First-principles data

PET-OMAD-S (machine-learned potential) gives orthorhombic ScMo5 (space group Cmmm) a compression modulus of 203 GPa.
PBEsol gives Nb4Rh4Sn3Sb (space group P-43m) a compression modulus of 173 GPa.
PBEsol predicts that tetragonal Ba3CaS4 (space group P4/mmm) has a compression modulus of 48 GPa.
SevenNet-l3i5 (machine-learned potential) gives hexagonal CsRbNaP (space group P63mc) a compression modulus of 15 GPa.
PET-OMat-S (machine-learned potential) gives trigonal GaAl2AsBi2 (space group P3m1) a compression modulus of 42 GPa.
SevenNet-0 (machine-learned potential) predicts that tetragonal CaSc2AlO (space group P4/mmm) has a compression modulus of 87 GPa.
PBEsol gives triclinic Al3GaS2Te4 (space group P1) a compression modulus of 25 GPa.
Stillinger-Weber (force field) predicts that ZnCdHg3STe4 (space group Cm) has a compression modulus of 48 GPa.
PBEsol predicts that tetragonal Sc5Co4Pt (space group P4/mmm) has a compression modulus of 130 GPa.
SevenNet-0 (machine-learned potential) gives MnZnSn (space group P4/nmm) (remark: not the ground state) a compression modulus of 60 GPa.
PET-MAD-S 1.6 (machine-learned potential) predicts that orthorhombic Cs2SICl3Br2 (space group Fmm2) has a compression modulus of 10 GPa.
SevenNet-0 (machine-learned potential) predicts that rhombohedral Ba2Mg3Zn (space group R-3m) has a compression modulus of 21 GPa.
PET-OMat-S (machine-learned potential) gives tetragonal VNi2Si2 (space group P4/mbm) a compression modulus of 195 GPa.
PBEsol predicts that B7N2P4As (space group R3m) has a compression modulus of 186 GPa.
PET-OMAD-S (machine-learned potential) predicts that monoclinic W2SiGe (space group P2/m) has a compression modulus of 198 GPa.
PBEsol predicts that tetragonal MgFeNi2C (space group P4/mmm) has a compression modulus of 197 GPa.